{"compound": "a-SiO2 (4.1 F/nm²)", "system": "Cl atom (bonded to Hf; one of 4 alike) of intact adsorbed HfCl4, coverage 0.69 per nm²", "method": "r²SCAN+rVV10", "remark": "one small patch, and a learned potential made the glass; the surface is metastable, as it has a lower form", "r(Cl-Hf) [Å]": 2.30, "z − z(top heavy atom of the adsorbate-free surface) [Å]": 1.0}